Q: What does HSE give for a Si substitutional on Hf paired with a Cu interstitial in monoclinic hafnium(IV) oxide (lowest-energy configuration for each charge state) (remark: not checked against measurements)?
A: The change in formation energy at a hydrostatic volume change of -1.5% (charge +1, Fermi level at the valence band top) is -27 meV, the change in formation energy at a hydrostatic volume change of +1.5% (charge +1, Fermi level at the valence band top) is 11 meV, the change in formation energy at -2% biaxial strain in the (001) plane (charge +1, Fermi level at the valence band top) is -433 meV, the change in formation energy at +2% biaxial strain in the (001) plane (charge +1, Fermi level at the valence band top) is 294 meV, the change in formation energy at -1% strain under uniaxial stress along [100] (charge +1, Fermi level at the valence band top) is -86 meV and the change in formation energy at +1% strain under uniaxial stress along [100] (charge +1, Fermi level at the valence band top) is 87 meV.

Q: What does LAK on r2SCAN geometries give for an O atom (bonded to 4 In at 2.08 to 2.23 Å) in In-Ga-O in the amorphous phase (In:Ga at. ratio 1:1) (pristine, quenched model 1) (remark: such values missed their lab check; a learned potential made the glass)?
A: The quadrupole coupling C_Q of ¹⁷O is 1.18 MHz.

Q: What does r2SCAN+rVV10 give for a free-standing (101) film of 8 cation layers cut from polar orthorhombic (Pca21) ZrO2 (polar axis c, at -3% biaxial strain, bare, faces named by its polarization as cut) (remark: not checked against measurements; the film left that phase as it relaxed, and what it became depends on the search)?
A: The excess energy per surface area (mean of both faces, relative to the equally strained crystal) is 1.964 J/m², the energy relative to the bulk monoclinic (P21/c) phase without strain is 646.5 meV per cation and the vacuum level at the polarization's positive face minus that at its negative face is 0.00 eV.

Task: estimate the r²SCAN result for Si-site C at the coincidence heterointerface of CoSi2(111) (Si termination) with Ru(0001) (1 solute per 0.86 nm², 7:13 surface unit cell match, twist angle 5.2°, Ru strain 2% and 2%) (remark: this method missed its lab check; an idealized interface, with no sites tried inside the Ru; the conductor would break within itself first).
Answer: Rice-Wang change in the work of separation per solute atom (negative if embrittling) (solute on the CoSi2 fracture surface) 0.42 eV and change in the work of separation per area (solute on the CoSi2 fracture surface) 0.08 J/m²

Q: What does r²SCAN give for an O atom (bonded to 2 Ga and 1 Zn; 2.23 Å from the defect) at interstitial H (charge -1; as H on metal; nearest metals Zn at 1.8 Å, In at 1.8 Å, Ga at 2.5 Å, Ga at 3.1 Å and In at 3.2 Å) in amorphous In-Ga-Zn oxide (In:Ga:Zn = 2:2:1) (remark: such values missed their lab check; a learned potential made the glass; usually not the lowest form at this charge)?
A: The quadrupole coupling C_Q of ¹⁷O is 5.61 MHz and the field-gradient asymmetry η is 0.80.

Q: What does transition-state theory on r2SCAN+rVV10 give for the etch step (*Si)2(*SiH)SiF + H2O(g) → (*Si)(*SiH)SiF(OH) + *SiH (H2O breaking the Si-Si back bond) on Si(100)-(2×1):H with one H on each dimer atom (in-plane supercell area: 1.18 nm2) (remark: this method missed its lab check on barriers)?
A: The log10 of the rate of crossing the barrier in s⁻¹ (from the gas at 1 Torr, per free site, 25 °C) is -14.5, the log10 of the rate of crossing the barrier in s⁻¹ (from the gas at 1 Torr, per free site, 250 °C) is -7.3, the log10 of the rate of crossing the barrier in s⁻¹ (from the gas at 1 Torr, per free site, 600 °C) is -3.3, the log10 of the rate constant of crossing the barrier in s⁻¹ (from the adsorbed state, 25 °C) is -10.1, the log10 of the rate constant of crossing the barrier in s⁻¹ (from the adsorbed state, 250 °C) is -0.9 and the log10 of the rate constant of crossing the barrier in s⁻¹ (from the adsorbed state, 600 °C) is 4.0.

Task: estimate the r2SCAN with half a core hole result for an O atom (neighbours Ga at 1.88 Å (which has 4 O), Ga at 1.95 Å (4 O), Zn at 2.06 Å (4 O), Zn at 2.23 Å (5 O)) in low-density a-InGaZnO4 (ρ = 5.53 g/cm³) (melt-quench model no. 2, without defects, 1 eV smearing, energy calibration from the experimental ZnO peak position) (remark: such values missed their lab check; a learned potential made the glass).
Answer: onset of the O K-edge absorption (where the cross-section reaches 0.25 Mb) 532.79 eV, centroid of the O K-edge absorption (over 528 to 548 eV) 538.66 eV, peak energy of the O K-edge absorption (1st of 2 peaks) 535.5 eV and peak energy of the O K-edge absorption (2nd of 2 peaks) 540.1 eV

Task: estimate the ωB97X-D3(BJ) result for gaseous TaCl5(CO) (name: carbonylpentachlorotantalum).
Answer: largest Cl-Ta-Cl angle 160 degrees

Task: estimate the r2SCAN+rVV10 result for Ni_3/1T-SnS2 (monolayer) (lowest energy found, reactions with the surface allowed) (remark: an atom lies within the surface; it reacts with the surface, and a lower structure may well be missing).
Answer: shortest Ni-Ni distance within the cluster 2.36 Å, shortest distance to a surface S atom 2.14 Å, net Bader charge on the cluster 0.82 e, net Hirshfeld spin moment on the cluster 0.0 μB and adhesion energy against the free cluster frozen in this shape (positive if bound) 9.46 eV

Q: What does DD-r2SCAN give for a B interstitial in zinc-blende SiGe (F-43m) (ordered alloy, ground-state structure in each charge state) (remark: not checked against measurements)?
A: The relaxation volume (charge -1, Fermi level at the valence band top) is 3.1 Å³, the relaxation volume (charge -1, Fermi level at the conduction band bottom) is 5.7 Å³, the slope of the formation energy with tensile biaxial strain in the (001) plane (charge -1, Fermi level at the valence band top, minimum over orientations) is -87 meV/%, the slope of the formation energy with tensile biaxial strain in the (001) plane (charge -1, Fermi level at the valence band top, maximum over orientations) is 11 meV/%, the slope of the formation energy with tensile strain under uniaxial stress along [110] (charge -1, Fermi level at the valence band top, minimum over orientations) is -154 meV/% and the slope of the formation energy with tensile strain under uniaxial stress along [110] (charge -1, Fermi level at the valence band top, maximum over orientations) is 69 meV/%.

Q: What does optB88-vdW//rev-vdW-DF2 give for MoOCl4 adsorbed on Mo(110) precovered with 5.3 O per nm² (1.12 nm² cell) (remark: the same calculation in rev-vdW-DF2 missed its lab check on clean surfaces; the layer rearranges into a higher form than its reference, and a lower one may exist; an adsorbed state may be short-lived; it may split as it lands)?
A: The adsorption energy (negative if bound) is -4.82 eV and the change in adsorption energy from the clean surface (positive if weaker) is 1.16 eV.

Q: What does HISS give for a Si dangling bond (backed by two O and one Si) with Sb in place of the Si near the interface of SiO2 on Si(110) (within non-crystalline SiO2, 1.4 Å from interface no. 1) (remark: one site in one model; not checked against measurements)?
A: The passivation reaction energy (negative if exothermic) exchanging atoms with rhombohedral Sb and Si (Fermi level at mid-gap of Si) is 1.32 eV.